Formula & Symmetry & System & Theory & Remark & Highest phonon wavenumber at q = 0 (without LO–TO splitting) [cm-1] \\
\hline
Sn$_2$SeTe & R-3m & - & r²SCAN & without LO-TO splitting & 128 \\
orthorhombic NaTaO$_3$ & Pnma & at 4 GPa & GGA-PBEsol & without LO-TO splitting & 952 \\
CsCl-type MgSc & - & -1% uniaxial strain along [110] & DFT-LDA & without LO-TO splitting & 282 \\
PtNiSn$_2$ & P-3m1 & - & PET-OMat-S (machine-learned potential) & without LO-TO splitting & 226 \\
BaSrZr$_2$O$_6$ & Amm2 & - & MACE-MPA-0 (machine-learned potential) & without LO-TO splitting & 748 \\
TiSnS4 & P-3m1 & - & r2SCAN+rVV10 & without LO-TO splitting & 379 \\
TaIrCo2 & P4/mmm & - & GGA-PBEsol & without LO-TO splitting & 246 \\
CdZn$_2$Te$_3$ & I-4m2 & - & GGA-PBEsol & without LO-TO splitting & 184 \\
SnSiO$_4$ & F-43m & at 5 GPa & PET-OMat-S (machine-learned potential) & without LO-TO splitting & 1140 \\
O1-NiO$_2$ & P-3m1 & -0.75% biaxial strain in the (0001) plane & PET-OMAD-S+D3(BJ) (machine-learned potential) & without LO-TO splitting & 651 \\
BaFBr & F-43m & at 4 GPa & GGA-PBE & without LO-TO splitting & 167 \\
In2CO & P-6m2 & - & MACE-MPA-0 (machine-learned potential) & without LO-TO splitting & 310 \\